Q: What does DFT (PBEsol) give for NiRhH2 (C2/m, monoclinic)?
A: The density is 9.50 g/cm³ and the states at Fermi level is 0.92 per eV per atom.